Computed values

In2GaP2As in Immm, #71, at 10 GPa / DFT-HSE06 / calculated E_g: 0.00 eV